{"compound": "Ge₃Pd₃TaTi₂", "space_group": "Amm2, #38", "system": "ε_biax = +1.5% in the (100) plane", "method": "GGA-PBEsol", "electronic DOS in a window of about ±0.2 eV centered on the Fermi energy [states/eV per atom]": 0.525}